## zinc-blende CdS (space group F-43m), Pd on Cd's site
DFT-HSE06 results
r_min(Pd–S), charge state q = +2: 2.22 Å
palladium displacement from the lattice site in the +2 charge state: 1.26 Å
r_min(Pd–S), charge state q = +1: 2.40 Å
palladium displacement from the lattice site in the +1 charge state: 0.03 Å
r_min(Pd–S), charge state q = -1: 2.44 Å
palladium displacement from the lattice site in the -1 charge state: 0.02 Å